{"formula": "gaseous Te(NMe2)2", "case": "name: bis(dimethylamido)tellurium", "xc": "binary-encounter-Bethe (BEB) theory on G0W0 levels//ωB97X-D3(BJ)", "remark": "not checked against measurements", "incident electron energy at maximum ionization cross section [eV]": 68}
{"formula": "Ir(111) with no preadsorbed species", "case": "band of the antisymmetric B-F stretch of F bonded to B (one mode per cell) at the reacting site before the step F* + BF2* → BF3 (earlier: BF3 dissociates at its bond to F), computational cell 1.0 nm² in area", "xc": "r²SCAN+rVV10", "remark": "such values missed their lab check in r2SCAN+rVV10", "ν̃_harm [1/cm]": 1289}
{"formula": "H-elimination step Mo((CH₃)₃CN)2(N(CH₃)₂)2* → Mo((CH₃)₃CN)2(CH₃NCH₂)(N(CH₃)₂)* + H* on an Mo(110) surface carrying 24.0 B atoms nm⁻²", "case": "slab area 1.75 × 10⁻¹⁴ cm² per cell", "xc": "harmonic transition-state theory on optB88-vdW//rev-vdW-DF2", "remark": "the same calculation in rev-vdW-DF2 missed its lab check on clean surfaces' barriers; the search may have missed a lower arrangement of the layer; the products may have a lower form, or attract", "log10 of the site-normalized backward rate constant in s⁻¹ at unit coverages, 300 °C": 6.0}
{"formula": "O-vacancy–H complex near the interface of SiO₂ on the basal polar faces of 4H-SiC", "case": "0.7 Å into a-SiO₂ from interface 2 (a-SiO₂ on C-face (0001̄) 4H-SiC)", "xc": "HSE06 hybrid DFT", "remark": "one site in one model; this method missed its lab check", "isotropic 29Si hyperfine splitting constant of the atom bearing the most spin density, in the 0 charge state [MHz]": -1387.5}
{"formula": "Zn₂SnO₄ (P₄₁₂₂) with Ga replacing 12.5% of the Zn atoms, i.e. 3.1×10²¹ Ga atoms per cm³", "case": "ordered array of neutral impurities, 6 nearest-neighbor O, pure host's r2SCAN lattice, local symmetry 2, spin-orbit coupling neglected", "xc": "TASK on r²SCAN geometries", "remark": "the same calculation in HSE06 missed its lab check; another form is close in energy, and other methods may prefer it", "calculated host band gap change from the same number of free electrons alone (jellium countercharge, no dopant atoms) [eV]": -0.104, "increase in the optical gap ΔEg,opt (undoped host, equal electron density in jellium) [eV]": 1.738, "optical effective mass of the undoped host with the same number of electrons added in a jellium background [m0]": 0.605, "unscreened free-carrier plasma energy of the undoped crystal with as many electrons and a uniform neutralising background [eV]": 2.65}
{"formula": "carbon substituted for silicon at the coincidence interface between silicon-terminated NiSi₂(111) and tantalum-terminated WC-structured TaN(0001)", "case": "one solute atom per 0.88 nm², with TaN strained -1% and -1% to fit a 7:12 surface-cell match at 10.9° rotation", "xc": "RPBE", "remark": "the same calculation in r2SCAN missed its lab check; an idealized interface, with no sites tried inside the TaN; the conductor would break within itself first", "Rice-Wang change in work of separation per solute atom, solute on the TaN fracture surface (negative if embrittling) [eV]": -1.17}
{"formula": "CH₂CCHC on the mixed aluminum/ruthenium-terminated RuAl (110) surface", "xc": "optB88-vdW//rev-vdW-DF2", "remark": "the same calculation in rev-vdW-DF2 missed its lab check", "formation energy relative to CH₄(g) and H₂(g) [eV]": 4.39}
{"formula": "gas-phase dissociative electron attachment e⁻ + GeCl3(NMe2) → GeCl2(NMe2)⁻ + Cl", "xc": "CCSD(T)//ωB97X-D3(BJ)", "remark": "not checked against measurements", "Eth (thermochemical, 0 K) [eV]": 0.77}
{"formula": "C₆H₆ on the (111) surface of platinum", "xc": "rev-vdW-DF2", "adsorption zero-point energy difference, adsorbed minus free state [eV]": 0.01, "net Bader charge of the adsorbate [e]": 0.17, "work function change upon adsorption at one adsorbate per 1.29 nm² [eV]": -1.15, "highest unscaled harmonic adsorbate frequency ω_max [1/cm]": 3065}
{"formula": "B–O bond cleavage in B(OH)₂-OSi(OH)₃ (a borosilicate glass cluster model) by OH⁻ in aqueous solution", "case": "microsolvated by 6 extra waters, 1 mol/L etchant, associative route", "xc": "ωB97M-V/SMD//B3LYP-D4", "remark": "this method missed its lab check", "complexation free energy at 25 °C (reactant complex minus separated reactants) [kJ mol⁻¹]": -29.6, "ΔG of TS1 for B-O bond formation at 25 °C with respect to the separate reactants [kJ mol⁻¹]": 1.4, "G(first intermediate, adduct) − G(separated reactants) at 25 °C [kJ mol⁻¹]": -1.2, "Gibbs free energy of TS2 (2 H transfers) relative to the separated reactants at 25 °C [kJ mol⁻¹]": 4.7, "ΔG of the second intermediate vs. separated reactants (adduct, 25 °C) [kJ mol⁻¹]": -39.1, "free energy of the third transition state (B-O bond breaking) with respect to the isolated reactants at 25 °C [kJ mol⁻¹]": 2.1}
{"formula": "amorphous Ga-Zn oxide (Ga:Zn = 1:2)", "case": "Ga atom (bonded to 4 O at 1.80 to 1.88 Å) (the 2nd highest in coupling of 3 such), defect-free, quenched sample 4", "xc": "r2SCAN meta-GGA", "remark": "such values missed their lab check; a learned potential made the glass", "⁷¹Ga QCC (C_Q) [MHz]": 14.6, "ηQ": 0.69}
{"formula": "a Si vacancy near the interface of SiO2 on Si(111)", "case": "4.0 Å into the Si from interface 1, at a site bonded to 4 Si", "xc": "HISS", "remark": "one site in one model; one charge is only metastable; a nearby site is lower; a lower state of another sort isn't counted; the same calculation in HSE06 missed its lab check", "ε(+2/+1) − E_VBM, Si [eV]": -0.20, "ε(-1/-2) − E_VBM, Si [eV]": 1.51}
{"formula": "H-saturated 4H-SiC(0001̄), where each top C atom holds one H", "case": "etch step (*Si)3CH + O(g) → (*Si)3C• + OH(g) (O• taking H), periodic surface cell, 0.98 nm² in area", "xc": "HSE06-D3(BJ)//r²SCAN+rVV10", "remark": "not checked against measurements; on the hexagonally stacked one of this polytype's two terraces; the gas has taken charge in one state, which semilocal DFT tends to put too low", "E_ads before reaction (negative = bound) [eV]": -0.11}
{"formula": "Ru(Me-amd)2(CO)2 adsorbed on Ru(10-15) precovered with 5.9 O per nm²", "case": "1.69 nm² cell, Me-amd: N,N'-dimethylacetamidinate", "xc": "RPBE//rev-vdW-DF2", "remark": "the same calculation in rev-vdW-DF2 missed its lab check on clean surfaces; the layer rearranges into a higher form than its reference, and a lower one may exist; the search may have missed a lower arrangement of the layer", "E_ads (negative if bound) [eV]": 0.40}
{"formula": "(110)-stacked superlattice of perovskite-structured SrTiO₃ and SrSnO₃", "case": "1/1 cation-plane period, relaxed to zero stress, P21 symmetry, pseudocubic axes a ≤ b, monodomain at 0 K with the strain fixed", "xc": "DFT (PBEsol)", "remark": "the same calculation in r2SCAN+rVV10 missed its lab check; omits the quantum motion that keeps real SrTiO3 non-polar", "min. principal dielectric constant (static)": 23.8, "middle principal value of the diagonalised static permittivity tensor": 27.3, "static dielectric constant εs (largest principal component)": 33.9}
{"formula": "beta-gallium oxide", "case": "Be atom occupying a Ga lattice site paired with a Li atom occupying a Ga lattice site, charge -2, spin 1/2, on the Ga site with 4 O at a mean 1.84 Å and the Ga site with 6 O at a mean 2.00 Å, about C1 symmetry, nucleus: O with 1 Be at 1.69 Å, 1 Ga at 1.88 Å and 1 Li at 2.26 Å, with the most spin", "xc": "HSE06 hybrid DFT", "¹⁷O A-tensor eigenvalue of smallest magnitude [MHz]": 75.9, "intermediate-magnitude principal value of the ¹⁷O hyperfine tensor [MHz]": 78.8, "¹⁷O principal hyperfine coupling constant (largest in magnitude) [MHz]": -318, "core correction A1c to the ¹⁷O Fermi-contact hyperfine coupling [MHz]": 112}
{"formula": "ZnO (P63mc) with Ce on 2.08% of the Zn sites (8.8×10²⁰ cm⁻³)", "case": "periodic array of neutral dopants, at the undoped r2SCAN lattice, site symmetry m, no spin-orbit coupling", "xc": "LAK on r²SCAN geometries", "remark": "the same calculation in HSE06 missed its lab check; another form is close in energy, and other methods may prefer it; the relaxation didn't fully converge", "Fermi level position above the VBM [eV]": 2.518, "absorption-edge blueshift [eV]": 1.171, "optical (conductivity) effective mass of electrons [m0]": 0.458, "ωp (unscreened) [eV]": 1.63}
{"formula": "N_O with added H near the a-SiO₂/a-InGaZnO₄ interface", "case": "a-InGaZnO₄ side of interface 1, d = 6.5 Å", "xc": "HSE06 hybrid DFT", "remark": "one site in one model; includes a wider rearrangement of the stack; an unsure charge correction; the passivant doesn't stay bonded at the defect; not checked against measurements", "detachment energy of hydrogen as a free atom, with the charge state staying at +5 [eV]": 3.93, "detachment energy of hydrogen as a free atom, with the charge state staying at +4 [eV]": 2.46, "detachment energy of hydrogen as a free atom, with the charge state staying at +3 [eV]": 3.17, "energy required to remove the H atom to a free atom, with the Fermi level at the VBM of amorphous InGaZnO₄ [eV]": 5.87, "hydrogen binding energy (positive when bound, relative to the free atom) for a midgap Fermi level in amorphous InGaZnO₄ [eV]": 4.55}
{"formula": "gas-phase dissociative electron attachment e⁻ + Co(CO)2(NO)(NMe3) → Co(CO)(NO)(NMe3)⁻ + CO", "xc": "B2GP-PLYP-D3(BJ)//ωB97X-D3(BJ)", "remark": "not checked against measurements", "Eth (thermochemical, 0 K) [eV]": 1.03}
{"formula": "a single W adatom at a close-packed step of Pd(100)", "xc": "transition-state theory on r²SCAN+rVV10 with PBEsol's prefactor", "remark": "this method missed its lab check on barriers; the adatom is metastable, as it's lower once it enters or rearranges the surface; the slab's magnetism may be an artefact", "jump rate per path parallel to the step at its foot, 25 °C [s⁻¹]": 3.1e-08, "jump rate per path parallel to the step at its foot, 100 °C [s⁻¹]": 0.00033, "jump rate per path parallel to the step at its foot, 250 °C [s⁻¹]": 13, "jump rate per path parallel to the step at its foot, 400 °C [s⁻¹]": 4700}
{"formula": "H in place of one Si atom 5.1 Å below the Si-terminated C49-TiSi2(021) surface", "case": "axes a < c < b, H sits at the side of the vacancy, whose formation is included", "xc": "r²SCAN+rVV10 on rescaled rev-vdW-DF2 geometries", "remark": "the same calculation in rev-vdW-DF2 missed its lab check on pure metals; the real surface would probably be partly covered by its own adatoms", "defect formation energy of substitutional H at Si site, referenced to gaseous ½ H₂ and elemental solid Si [eV]": 1.88}
{"formula": "Zn-doped GaP (F-43m, 6.25% of Ga sites substituted, 1.5×10²¹ cm⁻³)", "case": "neutral dopant in a -43m configuration, repeated periodically, cell clamped at the dopant-free r2SCAN lattice", "xc": "r2SCAN meta-GGA", "remark": "not checked against measurements", "mean nearest-neighbour distance of zinc [Å]": 2.351, "Zn off-centering distance [Å]": 0.00, "average first-shell distance around the replaced atom in the undoped lattice [Å]": 2.361}
{"formula": "amorphous In2O3", "case": "O atom (bonded to 3 In; 2.81 Å from the defect) at two interstitial H from a split H2 (charge 0; as one H on metal and a hydroxyl; the metals nearest to either H are In at 1.9 Å, In at 2.1 Å, In at 2.6 Å, In at 2.6 Å and In at 3.1 Å)", "xc": "r2SCAN meta-GGA", "remark": "not checked against measurements; a learned potential made the glass; includes a lasting rearrangement of the glass; with the core hole its sign may differ", "initial-state contribution to the O 1s binding energy shift from the average over O atoms in the defect-free film [eV]": -0.14, "O 1s binding energy shift in the initial-state approximation, relative to the same atom without the defect [eV]": -0.03}
{"formula": "TiN(111) with a complete NH monolayer at the would-be N positions", "case": "C atom (in C8H24N4Ta; bonded to 3 H and N; one of 8 alike) of the adsorbed product of the step N-H* + Ta(NMe2)5 → N-Ta(NMe2)4* + HNMe2, at a coverage of 1.08/nm²", "xc": "r²SCAN ΔSCF on r²SCAN+rVV10 geometries", "remark": "its lab check passed, but had no case like this; an idealized termination; the product may have lower forms; the hole is probably overscreened in this small cell", "binding energy of the C 1s photoemission line (zero at the Fermi level, calibrated using one measured line) [eV]": 286.27}
{"formula": "amorphous In-Zn oxide (In:Zn = 1:2)", "case": "O atom (bonded to 1 In and 3 Zn at 1.96 to 2.18 Å), defect-free, quenched sample 5", "xc": "r2SCAN meta-GGA", "remark": "such values missed their lab check; a learned potential made the glass", "¹⁷O quadrupolar coupling constant C_Q [MHz]": 3.13, "ηQ": 0.80}
{"formula": "gaseous Ru(NH2)2Cl2(CO)2", "xc": "ωB97M-V//ωB97X-D3(BJ)", "spin-state energy of the triplet with respect to the singlet [kJ mol⁻¹]": 42.4}
{"formula": "bare (110) surface of NiAl", "case": "ordered monolayer of the phosphonic acid C18H39O3P (R-PO(OH)2 → RPO3H* + ½ H2, R = octadecyl), molecules packed at 3.46 per nm², 2 to a cell", "xc": "optB88-vdW on rev-vdW-DF2 geometries", "remark": "not checked against measurements", "average reaction energy per adsorbate (uncoated surface and gas as reference, negative = favourable) [eV]": -4.40}
{"formula": "F at the coincidence interface of Cu(111) with Ti-terminated TiN(111)", "case": "one solute atom per 0.66 nm², matched at 4:3 surface cells, rotated by 30°, TiN strained by -2.4% and -2.4%", "xc": "DFT (PBEsol)", "remark": "not checked against measurements; an idealized interface, with no sites tried inside the TiN", "ΔE_seg for the most stable segregation site, bulk Cu substitutional reference (negative = attractive) [eV]": -1.60}
{"formula": "amorphous In-Ga oxide (In:Ga = 1:1)", "case": "O atom (bonded to 2 In and 1 Ga; 2.57 Å from the defect) at interstitial H (charge -1; as a hydroxyl; nearest metals Ga at 2.5 Å, In at 2.5 Å, In at 2.7 Å, In at 2.7 Å and In at 2.8 Å)", "xc": "r2SCAN meta-GGA", "remark": "not checked against measurements; a learned potential made the glass; it may ionize in a larger cell; metals trap two of the electrons, and in HSE06 such forms are almost never as stable as charge +1; includes a lasting rearrangement of the glass; without the cell's charged background, about 0.2 eV higher per unit of positive charge; with the core hole its sign may differ", "initial-state contribution to the O 1s binding energy shift from the average over O atoms in the defect-free film [eV]": -0.32, "O 1s binding energy shift in the initial-state approximation, relative to the same atom without the defect [eV]": 0.24}
{"formula": "InAs (F-43m) with Hg on 3.12% of the In sites (5.6×10²⁰ cm⁻³)", "case": "periodic array of neutral dopants, at the undoped r2SCAN+rVV10 lattice, no spin-orbit coupling", "xc": "LAK on r²SCAN geometries", "remark": "not checked against measurements", "free-hole-to-acceptor ratio p/NA": 1}
{"formula": "ditungsten nitride", "sg": "I4₁/amd, #141", "case": "freestanding NW (wire axis ∥ [001], D = 0.59 nm), 18-atom W₁₂N₆ repeat unit", "xc": "r2SCAN meta-GGA", "remark": "magnetic here, unlike the bulk, perhaps spuriously", "average relaxation-induced bond strain with respect to the ideal as-cut geometry [%]": 0.4, "maximum transverse internuclear separation d_max in the wire [Å]": 4.9}
{"formula": "SiHF₂ on the (100) surface of rhodium", "xc": "RPBE//rev-vdW-DF2", "remark": "the same calculation in rev-vdW-DF2 missed its lab check", "E_form (ref. HF(g), SiH₄(g), H₂(g)) [eV]": -2.82}